Simulation summary

Compound; Space group; Method; Result
cubic Ni3Al7; No. 229; PBEsol, quasi-harmonic to first order; "average linear thermal expansion coefficient at room temperature (PBEsol) 10.6 ppm/K; linear thermal expansivity α averaged from 300 K to 1000 K using the PBEsol functional 11.7 ppm/K; average Grüneisen parameter at room temperature (PBEsol) 1.49; PBEsol thermal pressure coefficient at room temperature 3.83 MPa/K"
rhombohedral PmInTe2; No. 166; PBEsol, quasi-harmonic to first order; "average linear thermal expansion coefficient at room temperature (PBEsol) 20.3 ppm/K; average Grüneisen parameter at room temperature (PBEsol) 1.51"
cubic Li2RhSb; No. 216; PBEsol, quasi-harmonic to first order; "average linear thermal expansion coefficient at room temperature (PBEsol) 15.0 ppm/K; linear thermal expansivity α averaged from 300 K to 1000 K using the PBEsol functional 16.4 ppm/K; average Grüneisen parameter at room temperature (PBEsol) 1.60; PBEsol thermal pressure coefficient at room temperature 4.00 MPa/K"
monoclinic LaRuSi2; No. 11; PBEsol, quasi-harmonic to first order; "average linear thermal expansion coefficient at room temperature (PBEsol) 7.5 ppm/K; linear thermal expansivity α averaged from 300 K to 1000 K using the PBEsol functional 8.2 ppm/K; average Grüneisen parameter at room temperature (PBEsol) 1.42; PBEsol thermal pressure coefficient at room temperature 2.84 MPa/K"
rhombohedral CeCo6Ni6B6; No. 166; PBEsol, quasi-harmonic to first order; "average linear thermal expansion coefficient at room temperature (PBEsol) 7.7 ppm/K; linear thermal expansivity α averaged from 300 K to 1000 K using the PBEsol functional 9.2 ppm/K; average Grüneisen parameter at room temperature (PBEsol) 1.52; PBEsol thermal pressure coefficient at room temperature 5.38 MPa/K"
YbAg2Si2; I4/mmm; PBEsol, quasi-harmonic to first order; "average linear thermal expansion coefficient at room temperature (PBEsol) 14.0 ppm/K; linear thermal expansivity α averaged from 300 K to 1000 K using the PBEsol functional 14.8 ppm/K; average Grüneisen parameter at room temperature (PBEsol) 1.85; PBEsol thermal pressure coefficient at room temperature 4.01 MPa/K"
orthorhombic Cu2ZnGa; No. 62; PBEsol, quasi-harmonic to first order; "average linear thermal expansion coefficient at room temperature (PBEsol) 19.5 ppm/K; average Grüneisen parameter at room temperature (PBEsol) 2.36; PBEsol thermal pressure coefficient at room temperature 7.41 MPa/K"
rhombohedral Li2PrBr3; No. 160; PBEsol, quasi-harmonic to first order; "average linear thermal expansion coefficient at room temperature (PBEsol) 32.2 ppm/K; average Grüneisen parameter at room temperature (PBEsol) 1.93"
YZn2Al6P8; P3m1; PBEsol, quasi-harmonic to first order; "average linear thermal expansion coefficient at room temperature (PBEsol) 4.7 ppm/K; linear thermal expansivity α averaged from 300 K to 1000 K using the PBEsol functional 5.7 ppm/K; average Grüneisen parameter at room temperature (PBEsol) 0.68; PBEsol thermal pressure coefficient at room temperature 1.21 MPa/K"
orthorhombic SrLaNi4P4; No. 65; PBEsol, quasi-harmonic to first order; "average linear thermal expansion coefficient at room temperature (PBEsol) 16.4 ppm/K; linear thermal expansivity α averaged from 300 K to 1000 K using the PBEsol functional 17.4 ppm/K; average Grüneisen parameter at room temperature (PBEsol) 2.11; PBEsol thermal pressure coefficient at room temperature 5.40 MPa/K"
alpha-RuP4; -; PBEsol, quasi-harmonic to first order; "average linear thermal expansion coefficient at room temperature (PBEsol) 5.3 ppm/K; linear thermal expansivity α averaged from 300 K to 1000 K using the PBEsol functional 6.2 ppm/K; average Grüneisen parameter at room temperature (PBEsol) 1.16"
tetragonal Cu6P2S; No. 139; PBEsol, quasi-harmonic to first order; "average linear thermal expansion coefficient at room temperature (PBEsol) 18.5 ppm/K; average Grüneisen parameter at room temperature (PBEsol) 2.35; PBEsol thermal pressure coefficient at room temperature 6.78 MPa/K"
cubic Hg3Tl4; No. 220; PBEsol, quasi-harmonic to first order; "average linear thermal expansion coefficient at room temperature (PBEsol) 34.4 ppm/K; average Grüneisen parameter at room temperature (PBEsol) 2.21; PBEsol thermal pressure coefficient at room temperature 3.35 MPa/K"
orthorhombic CaAgSn; No. 62; PBEsol, quasi-harmonic to first order; "average linear thermal expansion coefficient at room temperature (PBEsol) 17.1 ppm/K; linear thermal expansivity α averaged from 300 K to 1000 K using the PBEsol functional 17.7 ppm/K; average Grüneisen parameter at room temperature (PBEsol) 1.67; PBEsol thermal pressure coefficient at room temperature 2.84 MPa/K"
Zr2PN; P63/mmc; PBEsol, quasi-harmonic to first order; "average linear thermal expansion coefficient at room temperature (PBEsol) 6.5 ppm/K; linear thermal expansivity α averaged from 300 K to 1000 K using the PBEsol functional 7.5 ppm/K; average Grüneisen parameter at room temperature (PBEsol) 1.60"
hexagonal HfZr2S; No. 187; PBEsol, quasi-harmonic to first order; "average linear thermal expansion coefficient at room temperature (PBEsol) 8.4 ppm/K; linear thermal expansivity α averaged from 300 K to 1000 K using the PBEsol functional 8.9 ppm/K; average Grüneisen parameter at room temperature (PBEsol) 1.54"
tetragonal DyTl2In; No. 123; PBEsol, quasi-harmonic to first order; "average linear thermal expansion coefficient at room temperature (PBEsol) 19.5 ppm/K; average Grüneisen parameter at room temperature (PBEsol) 2.08; PBEsol thermal pressure coefficient at room temperature 3.46 MPa/K"
orthorhombic GdCo2B6; No. 71; PBEsol, quasi-harmonic to first order; "average linear thermal expansion coefficient at room temperature (PBEsol) 6.7 ppm/K; linear thermal expansivity α averaged from 300 K to 1000 K using the PBEsol functional 8.6 ppm/K; average Grüneisen parameter at room temperature (PBEsol) 1.48; PBEsol thermal pressure coefficient at room temperature 4.71 MPa/K"
skutterudite RhP3; -; PBEsol, quasi-harmonic to first order; "average linear thermal expansion coefficient at room temperature (PBEsol) 4.9 ppm/K; linear thermal expansivity α averaged from 300 K to 1000 K using the PBEsol functional 5.8 ppm/K; average Grüneisen parameter at room temperature (PBEsol) 1.13; PBEsol thermal pressure coefficient at room temperature 2.42 MPa/K"
cubic YHO; No. 216; PBEsol, quasi-harmonic to first order; "average linear thermal expansion coefficient at room temperature (PBEsol) 8.7 ppm/K; linear thermal expansivity α averaged from 300 K to 1000 K using the PBEsol functional 11.1 ppm/K; average Grüneisen parameter at room temperature (PBEsol) 1.57"
rhombohedral Li2TiWO6; No. 146; PBEsol, quasi-harmonic to first order; "average linear thermal expansion coefficient at room temperature (PBEsol) 13.6 ppm/K; linear thermal expansivity α averaged from 300 K to 1000 K using the PBEsol functional 15.6 ppm/K; average Grüneisen parameter at room temperature (PBEsol) 1.48"
CsCl-type MgRh; -; PBEsol, quasi-harmonic to first order; "average linear thermal expansion coefficient at room temperature (PBEsol) 12.4 ppm/K; linear thermal expansivity α averaged from 300 K to 1000 K using the PBEsol functional 13.4 ppm/K; average Grüneisen parameter at room temperature (PBEsol) 1.77; PBEsol thermal pressure coefficient at room temperature 4.62 MPa/K"
Sc2Ni2Sn; P4/mbm; PBEsol, quasi-harmonic to first order; "average linear thermal expansion coefficient at room temperature (PBEsol) 12.9 ppm/K; linear thermal expansivity α averaged from 300 K to 1000 K using the PBEsol functional 13.5 ppm/K; average Grüneisen parameter at room temperature (PBEsol) 1.78; PBEsol thermal pressure coefficient at room temperature 4.32 MPa/K"
rhombohedral La3Th5P8; No. 166; PBEsol, quasi-harmonic to first order; "average linear thermal expansion coefficient at room temperature (PBEsol) 6.7 ppm/K; linear thermal expansivity α averaged from 300 K to 1000 K using the PBEsol functional 7.2 ppm/K; average Grüneisen parameter at room temperature (PBEsol) 1.34; PBEsol thermal pressure coefficient at room temperature 2.08 MPa/K"
orthorhombic Hf2Ti4CN; No. 71; PBEsol, quasi-harmonic to first order; "average linear thermal expansion coefficient at room temperature (PBEsol) 5.9 ppm/K; linear thermal expansivity α averaged from 300 K to 1000 K using the PBEsol functional 6.7 ppm/K; average Grüneisen parameter at room temperature (PBEsol) 1.09"
cubic DyRhBi; No. 216; PBEsol, quasi-harmonic to first order; "average linear thermal expansion coefficient at room temperature (PBEsol) 10.8 ppm/K; linear thermal expansivity α averaged from 300 K to 1000 K using the PBEsol functional 11.0 ppm/K; average Grüneisen parameter at room temperature (PBEsol) 1.82; PBEsol thermal pressure coefficient at room temperature 3.21 MPa/K"
cubic MgPd6BBi; No. 216; PBEsol, quasi-harmonic to first order; "average linear thermal expansion coefficient at room temperature (PBEsol) 12.7 ppm/K; linear thermal expansivity α averaged from 300 K to 1000 K using the PBEsol functional 13.4 ppm/K; average Grüneisen parameter at room temperature (PBEsol) 2.25; PBEsol thermal pressure coefficient at room temperature 5.74 MPa/K"
hexagonal Li3Tl7; No. 186; PBEsol, quasi-harmonic to first order; "average linear thermal expansion coefficient at room temperature (PBEsol) 33.8 ppm/K; average Grüneisen parameter at room temperature (PBEsol) 1.85; PBEsol thermal pressure coefficient at room temperature 3.07 MPa/K"
Sc4Ru7Ge6; Im-3m; PBEsol, quasi-harmonic to first order; "average linear thermal expansion coefficient at room temperature (PBEsol) 9.2 ppm/K; linear thermal expansivity α averaged from 300 K to 1000 K using the PBEsol functional 9.9 ppm/K; average Grüneisen parameter at room temperature (PBEsol) 1.91; PBEsol thermal pressure coefficient at room temperature 4.89 MPa/K"
NiSi2P3; Cm; PBEsol, quasi-harmonic to first order; "average linear thermal expansion coefficient at room temperature (PBEsol) 2.7 ppm/K; linear thermal expansivity α averaged from 300 K to 1000 K using the PBEsol functional 4.0 ppm/K; average Grüneisen parameter at room temperature (PBEsol) 0.45; PBEsol thermal pressure coefficient at room temperature 0.92 MPa/K"
Zr7B10N2; R-3m; PBEsol, quasi-harmonic to first order; "average linear thermal expansion coefficient at room temperature (PBEsol) 5.1 ppm/K; linear thermal expansivity α averaged from 300 K to 1000 K using the PBEsol functional 6.7 ppm/K; average Grüneisen parameter at room temperature (PBEsol) 1.44; PBEsol thermal pressure coefficient at room temperature 3.77 MPa/K"
rhombohedral HgTl3Bi; No. 160; PBEsol, quasi-harmonic to first order; "average linear thermal expansion coefficient at room temperature (PBEsol) 34.1 ppm/K; average Grüneisen parameter at room temperature (PBEsol) 2.59; PBEsol thermal pressure coefficient at room temperature 3.80 MPa/K"